formula	space group	system	observed	functional	theoretical electronic band gap [eV]
YScInN3 (11-20) surface	P3m1	film thickness 10.1 Å	-	BLYP	1.00
c-BAs (110) surface	-	film thickness 16.9 Å	BAs (cubic, F-43m): band gap 2.1 eV (single crystal, (110) face, approximate, interior of cleaved surface, p-type, possible tip-induced band bending, scanning tunnelling spectroscopy)	PBE0@PBE	1.68
LiBaBi (11-20) surface	P-6m2	film thickness 12.1 Å	-	hybrid DFT (HSE06)	0.44
VNbC2	C2/m	-	-	DFT (r2SCAN)	0.00
GaAlSbAs	R3m	-	-	GW (G₀W₀@PBE)	1.17
LiLaBi2	P4/nmm	(100) surface, 9.1 Å film	-	DFT-PBEsol	0.00
Ca3BN3 (110) surface	P4/mmm	film thickness 12.6 Å	-	PBE0@PBE	2.40
Pb3STe2 (100) surface	I4/mmm	film thickness 6.7 Å	-	r²SCANh	0.00
MoRu (11-20) surface	P-6m2	film thickness 9.6 Å	bulk Mo0.5Ru0.5 (alloy): band gap 0 eV (a metal, no gap)	DFT (LDA)	0.00
Si2GeN4	P21/m	-	-	HSE06@PBE	5.22
TiGeO4	Cmmm	-	-	PBE0	3.68
Ag3NbS4	P-43m	-	-	HSE06@PBE	2.84